r²SCAN run on GdYS2F2 (space group P4mm) finished: mean Bader atomic volume of gadolinium = 14.7 Å³, mean Bader atomic volume of yttrium = 13.1 Å³, mean Bader atomic volume of sulfur = 24.2 Å³, mean Bader atomic volume of fluorine = 11.5 Å³
r²SCAN run on SiO2 (space group P6222) finished: mean Bader atomic volume of silicon = 2.7 Å³, mean Bader atomic volume of oxygen = 19.1 Å³
r²SCAN run on Zn5Ga4 (space group I4/mmm) finished: mean Bader atomic volume of zinc = 15.7 Å³, mean Bader atomic volume of gallium = 17.3 Å³
r2SCAN+rVV10 run on Tl2Ag2NpSe4 (space group C2/m) finished: mean Bader atomic volume of thallium = 29.9 Å³, mean Bader atomic volume of silver = 19.1 Å³, mean Bader atomic volume of neptunium = 20.1 Å³, mean Bader atomic volume of selenium = 29.3 Å³
r2SCAN+rVV10 run on 4H-CdBr2 finished: mean Bader atomic volume of cadmium = 16.8 Å³, mean Bader atomic volume of bromine = 34.5 Å³
r2SCAN+rVV10 run on BaCaF (space group P4/nmm) finished: mean Bader atomic volume of barium = 53.1 Å³, mean Bader atomic volume of calcium = 32.7 Å³, mean Bader atomic volume of fluorine = 15.5 Å³
r²SCAN run on EuGd2BeO5 (space group P21/c) finished: mean Bader atomic volume of europium = 16.5 Å³, mean Bader atomic volume of gadolinium = 13.7 Å³, mean Bader atomic volume of beryllium = 1.3 Å³, mean Bader atomic volume of oxygen = 12.6 Å³
r²SCAN run on Ba9Nb2O(CN2)N8 (space group P-1) finished: mean Bader atomic volume of barium = 25.9 Å³, mean Bader atomic volume of niobium = 12.4 Å³, mean Bader atomic volume of carbon = 7.1 Å³, mean Bader atomic volume of oxygen = 17.6 Å³, mean Bader atomic volume of nitrogen = 19.1 Å³
r²SCAN run on RhAuZn2 (space group P4/mmm) finished: mean Bader atomic volume of rhodium = 16.7 Å³, mean Bader atomic volume of gold = 18.7 Å³, mean Bader atomic volume of zinc = 10.9 Å³
r²SCAN run on YSAG (Y3Sc2Al3O12) finished: mean Bader atomic volume of yttrium = 12.1 Å³, mean Bader atomic volume of scandium = 8.1 Å³, mean Bader atomic volume of aluminum = 3.6 Å³, mean Bader atomic volume of oxygen = 14.3 Å³
r²SCAN run on La3MgPt8 (space group R3m) finished: mean Bader atomic volume of lanthanum = 19.6 Å³, mean Bader atomic volume of magnesium = 7.3 Å³, mean Bader atomic volume of platinum = 20.8 Å³
r²SCAN run on VMoFe2 (space group P4/mmm) finished: mean Bader atomic volume of vanadium = 10.6 Å³, mean Bader atomic volume of molybdenum = 15.8 Å³, mean Bader atomic volume of iron = 13.3 Å³
r2SCAN+rVV10 run on ZrSnSeS3 (space group Pmn21) finished: mean Bader atomic volume of zirconium = 12.6 Å³, mean Bader atomic volume of tin = 15.2 Å³, mean Bader atomic volume of selenium = 30.6 Å³, mean Bader atomic volume of sulfur = 28.9 Å³
r2SCAN+U run on MnVF4 (space group P21/c) finished: mean Bader atomic volume of manganese = 10.1 Å³, mean Bader atomic volume of vanadium = 10.6 Å³, mean Bader atomic volume of fluorine = 14.1 Å³
r²SCAN run on Zr2Pd9In (space group P4/mmm) finished: mean Bader atomic volume of zirconium = 12.4 Å³, mean Bader atomic volume of palladium = 16.9 Å³, mean Bader atomic volume of indium = 14.9 Å³
r²SCAN run on Sc2AsSe (space group P4/mmm) finished: mean Bader atomic volume of scandium = 11.2 Å³, mean Bader atomic volume of arsenic = 30.4 Å³, mean Bader atomic volume of selenium = 28.6 Å³